formula; symmetry; system; method; remark; result; observed
orthorhombic MgPd6Ag5(010) surface; #65; thickness t = 18.0 Å; DFT (r2SCAN); -; surface energy γ 1.31 J/m2; -
triclinic Cd2HgS3; #1; substitutional Bi impurity at the Cd site (site 2 of 3), substitution level 1/12; SCAN+rVV10; doubtful: it includes the strain energy of another functional's geometry; substitution energy E_sub 2.45 eV; -
monoclinic Cs2CaZn2Se2S2; #12; -; DFT-PBEsol; -; volume per atom 27.0 A^3/atom; -
tetragonal Ti2Ge; #140; -; AM05; -; average DOS within approximately ±0.4 eV of the Fermi level 0.694 states/eV per atom; -
MgAg2TeSe4; Imma; -; DFT (r2SCAN); -; "a-axis lattice constant 7.929 angstrom; b-axis length 8.026 angstrom; c 11.28 angstrom"; -
VNi2Ga; P63/mmc; neutral N interstitial, 32-atom cell; DFT-PBEsol; -; average DOS within approximately ±0.4 eV of the Fermi level 0.723 states/eV per atom; -
Bi5Sb7; -; (010) film, about 13 Å thick ({11-20} on the underlying hexagonal axes), with Sn for the outermost Sb; DFT-PBEsol; -; "average nearest-neighbor distance 2.982 angstrom; vertical height h between the lowest and highest atoms 11.69 angstrom; separation between a replacement atom and the closest atom in the rest of the thin film 2.915 angstrom"; -
CaZn2AlSi; -; slab model of the (100) surface, approximately 12 Å in thickness, {100}-oriented with respect to the parent tetragonal axes; DFT (r2SCAN); -; average DOS within approximately ±0.2 eV of the Fermi level 0.329 states/eV per atom; -
hexagonal Hf3Pt2Ag3; #189; -; DFT (r2SCAN); -; incompressibility 140 GPa; -
orthorhombic HfZrBi(001) surface; #62; thickness t = 14.2 Å; DFT-PBEsol; -; work function Φ 3.52 eV; -
monoclinic ordered ZnSiP0.5Sb1.5; #5; -; DFT-PBEsol; -; calculated bandgap energy 0.60 eV; -
orthorhombic Nb4Cu3; #65; substitutional Fe impurity at the Cu site, substitution level 1/12; vdW-DF3-opt2; -; average DOS within approximately ±0.4 eV of the Fermi level 0.937 states/eV per atom; -
RuNi2Al3; P-3m1; Ge substituting for Al (next to 6 Ni and 2 Ru), 1 in 18; DFT (r2SCAN); -; average DOS within approximately ±0.4 eV of the Fermi level 0.495 states/eV per atom; -
Au2Cu; -; slab model of the (001) surface, ≈11 Å thick, Au → Zn substitution at the outermost Au sites; HISS; -; calculated bandgap energy 0.00 eV; -
monoclinic V3Cr5C4O4; #8; -; DFT (r2SCAN); doubtful: the cells may be in different spin or electronic states, so their differences needn't come from the stated change; net magnetization 0.63 Bohr magnetons per atom; -
orthorhombic osmium disilicide; #64; -; DFT-PBEsol; -; heat of formation -0.50 eV per atom; formation enthalpy -114.7 kJ/mol
scheelite-type yttrium orthovanadate; -; substitutional Fe impurity at the vanadium site, substitution level 1/4; DFT-PBEsol; -; "cell spin magnetic moment 2.999 Bohr magnetons; highest spin moment of any atom 2.111 Bohr magnetons"; -
cubic Ba4ScBi3O12; #229; substitutional Pb impurity at the Bi site, substitution level 1/6; DFT-PBEsol; -; substitution energy E_sub 0.37 eV; -
orthorhombic PdCrO4(100) surface; #65; thickness t = 9.4 Å; DFT-PBEsol; -; calculated bandgap energy 0.00 eV; -
monoclinic Pt2SnSb3; #6; -; hybrid DFT (HSE06); -; heat of formation -0.60 eV per atom; -
RuPtAl2; P4/mmm; neutral Pt-on-Al antisite, 32-atom cell, from the pure elements; r²SCAN+SOC; doubtful: it includes the strain energy of another functional's geometry; formation enthalpy 2.69 eV; -
NiCuZnAl; P4mm; (110) surface, 4.1 Å film; HISS; -; average DOS within approximately ±0.2 eV of the Fermi level 0.436 states/eV per atom; -
orthorhombic TiW2Al9; #69; -; OFR2; -; average DOS within approximately ±0.4 eV of the Fermi level 0.369 states/eV per atom; -
triclinic La3Y2ScTe6; #2; substitutional S impurity at the Te site (next to 3 La, 1 Sc and 2 Y), substitution level 1/18; DFT-PBEsol; -; substitution energy E_sub -1.30 eV; -
tetragonal PtAgCu2; #139; -; DFT-PBEsol; -; average DOS within approximately ±0.4 eV of the Fermi level 0.314 states/eV per atom; -
cubic TaMoFe4; #216; substitutional Mn impurity at the Mo site, substitution level 1/4; SevenNet-0 (machine-learned potential); -; substitution energy E_sub 0.61 eV; -
rhombohedral HgAsP; #160; -; MACE-MPA-0 (machine-learned potential); -; lowest zone-center optical phonon frequency (negative if imaginary) 22.66 cm^-1; -
MgCd2S3; -; slab model of the (10-10) surface, approx. thickness: 10 Å, orientation: {211} (parent cubic basis); DFT (LDA); -; EA 4.84 eV; -
trigonal InAl5PAs5; #156; substitutional Cd impurity at the In site, substitution level 1/4; hybrid DFT (HSE06); doubtful; "cell spin magnetic moment 0.000 Bohr magnetons; highest spin moment of any atom 0.000 Bohr magnetons"; -
hexagonal MoNi3; #194; substitutional Re impurity at the Mo site, substitution level 1/6; optPBE-vdW; doubtful: it includes the strain energy of another functional's geometry; substitution energy E_sub 0.51 eV; -
triclinic BaSiTe3(100) surface; #2; thickness t = 5.6 Å; SCAN+rVV10; -; ionisation energy 5.15 eV; -
tetragonal ZrRhAl5; #123; -; hybrid DFT (HSE06); -; incompressibility 123 GPa; -